Simulation summary

r²SCAN+rVV10 run on dicobalt hexacarbonyl tert-butylacetylene adsorbed on Mo(110), with half a layer of O in threefold hollows (2×1), coverage 0.55 per nm², intact (remark: at best metastable, as a reacted form is lower in r2SCAN+rVV10) finished: deformation energy of the surface = 0.96 eV, deformation energy of the adsorbate = 3.57 eV, interaction energy of the deformed adsorbate and surface = -6.22 eV, nonlocal dispersion term of the adsorption energy = -1.16 eV
HSE06 on r²SCAN geometries run on amorphous phase of In-Ga-Zn-O with 1:1:2 cation stoichiometry, Zn atom (bonded to 4 O; 3.76 Å from the defect) at interstitial H (charge +1; as a hydroxyl; nearest metals Ga at 2.4 Å, Zn at 2.5 Å, Zn at 2.6 Å, Zn at 2.8 Å and Ga at 2.9 Å) (remark: such values missed their lab check; a learned potential made the glass) finished: quadrupole coupling C_Q of ⁶⁷Zn = -25.0 MHz
r²SCAN+rVV10//rev-vdW-DF2 run on reaction Si3H8* → SiH3SiH2* + SiH3* on Si-terminated tetragonal MoSi2(112) precovered with 16.9 Si per nm², lateral cell area: 1.24 nm² (remark: the same calculation in rev-vdW-DF2 missed its lab check on clean surfaces' barriers; the layer has a lower arrangement that the search missed; the surface itself rearranges; counts from the reactant's rearranged layer) finished: energy of the transition state relative to the gas-phase reactant = 0.08 eV, energy of the transition state less that on the clean surface, both relative to the gas = 0.11 eV
DFT-HSE06 run on α-quartz SiO2 (P3221), interstitial Ir, net spin 0 μB at charge -1 and 1 μB at charge -2, in a metastable form at charge -2 (remark: such energies were too low in their lab check) finished: vertical photoionization energy (electron release from charge -2) = 1.67 eV, vertical emission energy if radiative (hole capture at charge -2) = 6.16 eV